According to HSE06 on r2SCAN geometries, an O atom (bonded to 2 In and 1 Ga at 1.90 to 2.10 Å) in amorphous 3:1:1 indium-gallium-zinc oxide (defect-free quenched configuration #4) (remark: such values missed their lab check; a learned potential made the glass) has a C_Q (e²qQ/h) of ¹⁷O of 4.61 MHz.